First-principles data

[HSE06 on r2SCAN geometries] amorphous InGaZnO4 (cooled at 3 K/ps), O atom (bonded to 2 In and 2 Ga; to 2 In and 1 Ga without the defect; 3.20 Å from the defect) at an O vacancy (charge 0; the missing O was bonded to 2 In and 2 Zn; nearest metals In at 1.9 Å, In at 1.9 Å, Zn at 2.2 Å, Zn at 2.3 Å and Ga at 3.4 Å) (remark: such values missed their lab check; a learned potential made the glass; the sign means little, as η is near 1): ¹⁷O NMR quadrupolar coupling parameter C_Q = 3.12 MHz
[HSE06 on r2SCAN geometries] non-crystalline Ga-Zn oxide of metal composition Ga:Zn = 1:2, O atom (bonded to 4 Zn; 2.83 Å from the defect) at an O vacancy holding one H (charge -1; as H on metal; the missing O was bonded to 1 Ga and 3 Zn; nearest metals Zn at 1.8 Å, Zn at 1.9 Å, Ga at 2.3 Å, Zn at 2.4 Å and Zn at 3.3 Å) (remark: such values missed their lab check; a learned potential made the glass; metals trap two of the electrons, and in HSE06 such forms are almost never as stable as charge +1; includes a lasting rearrangement of the glass): ¹⁷O NMR quadrupolar coupling parameter C_Q = -1.62 MHz
[r2SCAN] non-crystalline Ga-Zn oxide of metal composition Ga:Zn = 1:5, O atom (bonded to 4 Zn; 3.99 Å from the defect) at interstitial H (charge +1; as a hydroxyl; nearest metals Zn at 2.3 Å, Zn at 2.3 Å, Zn at 2.4 Å, Zn at 2.6 Å and Zn at 2.9 Å) (remark: such values missed their lab check; a learned potential made the glass): ¹⁷O NMR quadrupolar coupling parameter C_Q = 1.70 MHz, asymmetry η_Q of the quadrupole coupling tensor = 0.89
[r2SCAN] non-crystalline Ga-Zn oxide of metal composition Ga:Zn = 5:1, O atom (bonded to 3 Ga at 1.88 to 1.95 Å), pristine, quenched model 3 (remark: such values missed their lab check; a learned potential made the glass): ¹⁷O NMR quadrupolar coupling parameter C_Q = 4.54 MHz, asymmetry η_Q of the quadrupole coupling tensor = 0.24
[LAK on r2SCAN geometries] non-crystalline In–Ga–Zn oxide with [In]:[Ga]:[Zn] = 3:2:1, O atom (bonded to 2 In and 1 Zn; to 2 In and 2 Zn without the defect; 1.73 Å from the defect) at interstitial H (charge -1; as a hydroxyl; nearest metals Zn at 2.2 Å, Zn at 2.4 Å, Zn at 2.5 Å, In at 3.0 Å and In at 3.1 Å) (remark: such values missed their lab check; a learned potential made the glass; the structure isn't a minimum in HSE06; it may ionize in a larger cell; metals trap two of the electrons, and in HSE06 such forms are almost never as stable as charge +1): ¹⁷O NMR quadrupolar coupling parameter C_Q = 2.42 MHz
[r2SCAN] am-In₂O₃, O atom (bonded to 4 In; 3.63 Å from the defect) at an O vacancy (charge +2; the missing O was bonded to 3 In; nearest metals In at 2.0 Å, In at 2.1 Å, In at 2.2 Å, In at 3.4 Å and In at 3.6 Å) (remark: such values missed their lab check; a learned potential made the glass): ¹⁷O NMR quadrupolar coupling parameter C_Q = -1.53 MHz, asymmetry η_Q of the quadrupole coupling tensor = 0.11
[r2SCAN] amorphous In-Ga-Zn oxide (In:Ga:Zn = 1:4:1), O atom (bonded to 1 In and 2 Ga; 1.91 Å from the defect) at interstitial H (charge -1; as a hydroxyl; nearest metals Ga at 2.5 Å, Ga at 2.6 Å, In at 2.8 Å, Ga at 2.8 Å and Ga at 3.6 Å) (remark: such values missed their lab check; a learned potential made the glass; metals trap two of the electrons, and in HSE06 such forms are almost never as stable as charge +1; the sign means little, as η is near 1): ¹⁷O NMR quadrupolar coupling parameter C_Q = -4.00 MHz, asymmetry η_Q of the quadrupole coupling tensor = 0.98
[LAK on r2SCAN geometries] non-crystalline In-Zn oxide of metal composition In:Zn = 1:1, O atom (bonded to 2 In and 2 Zn; 2.75 Å from the defect) at an O vacancy (charge +2; the missing O was bonded to 2 In and 2 Zn; nearest metals In at 2.2 Å, Zn at 2.3 Å, Zn at 2.5 Å, In at 2.7 Å and Zn at 2.9 Å) (remark: such values missed their lab check; a learned potential made the glass; includes a lasting rearrangement of the glass): ¹⁷O NMR quadrupolar coupling parameter C_Q = 3.20 MHz
[r2SCAN] amorphous Ga2O3, O atom (bonded to 4 Ga; 3.04 Å from the defect) at interstitial H (charge +1; as a hydroxyl; nearest metals Ga at 2.4 Å, Ga at 2.5 Å, Ga at 2.5 Å, Ga at 2.6 Å and Ga at 3.0 Å) (remark: such values missed their lab check; a learned potential made the glass): ¹⁷O NMR quadrupolar coupling parameter C_Q = -3.68 MHz, asymmetry η_Q of the quadrupole coupling tensor = 0.65
[r2SCAN] non-crystalline In-Ga oxide of metal composition In:Ga = 3:1, O atom (bonded to 4 In at 2.14 to 2.31 Å), pristine, quenched model 6 (remark: such values missed their lab check; a learned potential made the glass): ¹⁷O NMR quadrupolar coupling parameter C_Q = -3.04 MHz, asymmetry η_Q of the quadrupole coupling tensor = 0.45
[LAK on r2SCAN geometries] non-crystalline In-Zn oxide of metal composition In:Zn = 1:3, O atom (bonded to 1 In and 3 Zn; 3.98 Å from the defect) at interstitial H (charge -1; as a hydroxyl; nearest metals Zn at 2.5 Å, Zn at 2.6 Å, Zn at 2.7 Å, Zn at 2.7 Å and In at 2.9 Å) (remark: such values missed their lab check; a learned potential made the glass; it may ionize in a larger cell; metals trap two of the electrons, and in HSE06 such forms are almost never as stable as charge +1; includes a lasting rearrangement of the glass): ¹⁷O NMR quadrupolar coupling parameter C_Q = -1.95 MHz
[HSE06 on r2SCAN geometries] non-crystalline In–Ga–Zn oxide with [In]:[Ga]:[Zn] = 4:1:1, O atom (bonded to 3 In and 1 Ga; 2.79 Å from the defect) at an O vacancy holding one H (charge -1; as H on metal; the missing O was bonded to 1 In and 2 Ga; nearest metals Ga at 1.6 Å, In at 1.7 Å, Ga at 2.1 Å, In at 3.5 Å and In at 3.6 Å) (remark: such values missed their lab check; a learned potential made the glass; it may ionize in a larger cell; metals trap two of the electrons, and in HSE06 such forms are almost never as stable as charge +1): ¹⁷O NMR quadrupolar coupling parameter C_Q = -1.29 MHz